Computed values

* Mg2As2O7 [P2_1/c]: r²SCAN formation enthalpy -2.04 eV atom⁻¹